Calculated properties

VSCl in C2/m
functional: rVV10
net magnetization: 0.2 μB per atom

CrFe4Co in F-43m
functional: DFT-r2SCAN
net magnetization: 2.6 μB per atom

Cu3PtNi2 in P3m1
functional: DFT-HSE06
net magnetization: 0.3 μB per atom

MgV2Te4 in C2/m
functional: DFT-HSE06
net magnetization: 0.6 μB per atom

Ru2Co2Ni in P2/m, -3% biaxial strain in the (001) plane
functional: rev-vdW-DF2
net magnetization: 0.7 μB per atom

WRuCoPd in Pmmm
functional: DFT (LDA)
net magnetization: 0.1 μB per atom

ordered Ti1.5Hf0.5Cu in P4/mmm, constrained to the Sc3HfCu2 lattice
functional: DFT-PBEsol
net magnetization: 0.2 μB per atom

HfRuVN3 in Imm2, on the lattice of HfTiVN3
functional: DFT (LDA)
net magnetization: 0.2 μB per atom

alpha-MoCl3 in C2/m
functional: rev-vdW-DF2
net magnetization: 0.0 μB per atom

Y6CoO12 in R-3, on the lattice of Sc6CoO12
functional: DFT-PBEsol
net magnetization: 0.2 μB per atom

Mn2FeSi in F-43m
functional: HSE03
remark: not the ground state
net magnetization: 2.7 μB per atom

Ba2SrRe2O8 in R-3m
functional: DFT-r2SCAN
remark: not the ground state
net magnetization: 0.3 μB per atom

InMnGaF6 in P312, -1.5% biaxial strain parallel to (0001)
functional: PBEsol0
net magnetization: 0.6 μB per atom

Cs2SrMnBr6 in P-3m1
functional: r2SCAN+rVV10
net magnetization: 0.5 μB per atom

KVF2Cl2 in P4/mmm
functional: HSE03
net magnetization: 0.3 μB per atom

ScV3O4Br4 in Fmm2
functional: HISS
net magnetization: 0.5 μB per atom